Ti5Ni7 (P-3m1), palladium at the nickel position (12-fold site), 1 out of 21 by DFT-PBEsol → DOS near E_F (about ±0.4 eV) 1.241 states/eV per atom
Ti3WCu2 (P4/mmm), Pd substituting for Cu, 12.5% Pd by DFT-HSE06 → DOS near E_F (about ±0.4 eV) 0.806 states/eV per atom
ScAgGa (P31m), gold at the silver position (next to 3 Ga and 6 Sc), 1 out of 9 by r2SCAN+SOC → DOS near E_F (about ±0.4 eV) 0.414 states/eV per atom
Ca2Rh3NiGa4 (P-4m2), neutral rhodium-on-gallium antisite defect (site 3 of 3), 30 atoms per supercell by DFT-HSE06 → DOS near E_F (about ±0.4 eV) 0.360 states/eV per atom